DFT results

Task: estimate the DFT (r2SCAN) result for La4In5Te13 (Pbam, orthorhombic).
Answer: B0 46 GPa